{"compound": "trigonal AgLuS2", "space_group": "P3m1, No. 156", "method": "HSE", "formation enthalpy [eV atom⁻¹]": -1.48}
{"compound": "Na2ZnSiO4", "space_group": "Pc", "method": "r2SCAN+rVV10", "ρ_calc [g cm⁻³]": 3.43, "E_compound − E_competing phases [meV/atom]": -18, "energy of cohesion [eV atom⁻¹]": 4.89, "lab value": "density = 3.4 g/cm³ (single crystal)"}
{"compound": "monoclinic IrOsSiP7", "space_group": "Pc, No. 7", "method": "r²SCAN", "volume per atom [Å3/atom]": 15.7}
{"compound": "trigonal AlBe2Ir3", "space_group": "P-3m1, No. 164", "method": "r²SCAN", "modulus of rigidity [GPa]": 136, "Young modulus [GPa]": 347}